Calculated properties

When NaCuSe2 (Pnnm) is calculated with HSE06, the calculated least direct gap is 1.47 eV.
When TaNbCN (R3m) is calculated with r2SCAN, the density is 11.28 g/cm³, the cohesive energy is 7.63 eV/atom and the states at Fermi level is 0.27 per eV per atom.
We ran r2SCAN on ScMgRhPb (F-43m) and found that its net magnetic moment is 0.00 μB per atom.
We ran r2SCAN on K3Pt4In2 (Imma) and found that its density is 9.57 g/cm³, its energy above competing phases is 38 meV/atom, its cohesive energy is 3.68 eV/atom and its states at Fermi level is 0.30 per eV per atom.